1. monoclinic CsMoBr6 [C2/c]: r2SCAN+U+rVV10 other spins edge below the valence band top 0.24 eV, other spins edge above the conduction band bottom 1.50 eV
2. MoO3Cl [P1]: HSE06 theoretical least direct gap 2.08 eV, theoretical band gap with spin-orbit coupling 1.83 eV
3. VW2Mo3 [Cmmm]: r²SCAN interband ε2 (0.5 eV) 37, interband ε2 (0.75 eV) 26, interband ε2 (1 eV) 32, interband ε2 (1.25 eV) 35, interband ε2 (1.5 eV) 34, interband ε2 (2 eV) 26
4. CrAgNa<sub>2</sub>Cl<sub>6</sub> [P2<sub>1</sub>/c]: r2SCAN+U field gradient Vzz (Na) 0.45 ×10²¹ V/m², field gradient's asymmetry (Na) 0.97, quadrupole coupling size (Na) 1.13 MHz, highest NQR line (Na) 0.647 MHz, field gradient Vzz (Ag) 1.01 ×10²¹ V/m², field gradient's asymmetry (Ag) 0.95